beta-BiFeO₃ (space group Pnma, #62), gap: HSE06, wavelength: 496, thickness: 200 / r2SCAN+U with independent particles and HSE06's gap, at 496 nm / n at 496 nm (for ħω < direct Eg) 2.85 / optical birefringence at λ = 496 nm (provided ħω is below the direct bandgap) 0.042